Computed values

Task: estimate the HSE06 result for Ca on Al's site next to Y on Al's site in wurtzite AlN (P63mc) (charge +1, spin 1, about Cs symmetry, nucleus: N with 4 Al at 1.85 to 1.90 Å, 2.79 Å from the atom with the most spin, mean of 2 alike).
Answer: a_iso(¹⁴N) 1.97 MHz, nitrogen-14 anisotropic hyperfine parameter (A∥ − a)/2 1.80 MHz, ∫(ρ↑ − ρ↓) dV over the atom's Voronoi cell 0.062 electrons, s-orbital spin population in the atom's PAW sphere 0.002 electrons and spin-up minus spin-down p occupation in the atom's PAW sphere 0.047 electrons

Q: What does DD-PBE0 on HSE06 geometries give for Nb on the Ga site (Nb_{Ga}) in wurtzite GaN (charge 0, spin 1, about C3v symmetry, nucleus: N with 4 Ga at 1.94 to 1.96 Å, 5.07 Å from the atom with the most spin, mean of 3 alike)?
A: The a_iso(¹⁴N) is 1.18 MHz, the nitrogen-14 anisotropic hyperfine parameter (A∥ − a)/2 is 0.11 MHz, the ¹⁴N quadrupole coupling constant e²qQ/h is -0.04 MHz and the ∫(ρ↑ − ρ↓) dV over the atom's Voronoi cell is 0.004 electrons.

Q: What does PBEsol on HSE06 geometries give for a complex of C on the N site and a vacancy on the B sublattice (C_{N}–V_{B}) in c-BN (charge 0, spin 1, about C3v symmetry, nucleus: N with 4 B at 1.56 to 1.58 Å, 2.47 Å from the atom with the most spin, mean of 3 alike)?
A: The a_iso(¹⁴N) is 2.35 MHz, the nitrogen-14 anisotropic hyperfine parameter (A∥ − a)/2 is 1.13 MHz, the ¹⁴N quadrupole coupling constant e²qQ/h is 0.25 MHz and the ∫(ρ↑ − ρ↓) dV over the atom's Voronoi cell is 0.035 electrons.